First-principles data

We ran r2SCAN on ZnCN2 [I-42d] and found that its formation enthalpy is -0.15 eV per atom.

When half-Heusler NiZnSb is calculated with PBEsol, the formation enthalpy is -0.24 eV per atom.

When ZnIn2SnSb4 [I-42m] is calculated with HSE06+D3, the formation enthalpy is -0.08 eV per atom.

When NaNd4Se5 [I4/m] is calculated with r2SCAN, the formation enthalpy is -2.06 eV per atom.

We ran r2SCAN on PrCoSb2 [P4/nmm] and found that its formation enthalpy is -0.68 eV per atom.

When Bi3O2F5 [Pnma] is calculated with r2SCAN, the formation enthalpy is -2.21 eV per atom.

When ScAgGe [P63/mmc] (without spin polarization) is calculated with r2SCAN, the formation enthalpy is -0.46 eV per atom.

We ran optB86b-vdW on Al17As15S48 [Cm] (without spin polarization) and found that its formation enthalpy is -0.65 eV per atom.

When Pd3AuBi8 [R-3] is calculated with r2SCAN, the formation enthalpy is -0.14 eV per atom.

We ran HSE06 on BaSr2(AsO4)2 [R-3m] and found that its formation enthalpy is -2.36 eV per atom.

When YMgSn2 [I-42m] is calculated with r2SCAN, the formation enthalpy is -0.56 eV per atom.

When Zr4CoCu [P4/mcc] is calculated with LDA, the formation enthalpy is -0.23 eV per atom.